Simulation summary

Calculations on a gain peak (mostly the bend of OH bonded to Hf and O) in the infrared difference spectrum (after less before, reacting groups only, field normal to the surface, 20 cm-1 line width) of the step O-HfCl3* + H2O2 → O-HfCl2(OOH)* + HCl (earlier: HfCl4 binds at O-H and loses Cl as HCl) on α-cristobalite SiO2(101) with 4.9 single silanols per nm² (1.6 nm² cell) with r2SCAN+rVV10 (remark: not checked against measurements; the product may have lower forms) yield an infrared intensity gained (per cell, as that of one line of the same height) of 14 km/mol.